First-principles data

r2SCAN+rVV10 run on Rb3YPu2Se6 (C2/m) finished: conduction-band density-of-states effective mass = 20 m0, electron effective density of states (Nc) at 300 K = 2.2e+21 cm^-3, separation between the lowest conduction band and the next one of the same spin = 0.00 eV, valence band DOS mass = 18 m0, NV (300 K) = 1.8e+21 cm^-3, E(VB) − E(VB−1) in the spin channel of the valence-band maximum = 0.00 eV
r2SCAN run on CdHfO3 (Pnma) finished: conduction-band density-of-states effective mass = 0.34 m0, electron effective density of states (Nc) at 300 K = 5e+18 cm^-3, energy separation between the two lowest conduction bands = 2.02 eV, effective hole mass = 3.6 m0, valence band DOS mass = 7.7 m0, NV (300 K) = 5.4e+20 cm^-3
r2SCAN run on Na4GaIr3S8 (#166) finished: conduction-band density-of-states effective mass = 1.1 m0, electron effective density of states (Nc) at 300 K = 2.7e+19 cm^-3, energy separation between the two lowest conduction bands = 0.13 eV, effective hole mass = 1.4 m0, valence band DOS mass = 3.0 m0, NV (300 K) = 1.3e+20 cm^-3
r2SCAN run on TmCuW2O8 (P2/c) finished: conduction-band density-of-states effective mass = 4.7 m0, electron effective density of states (Nc) at 300 K = 2.6e+20 cm^-3, energy separation between the two lowest conduction bands = 0.00 eV, effective hole mass = 3.1 m0, valence band DOS mass = 3.2 m0, NV (300 K) = 1.4e+20 cm^-3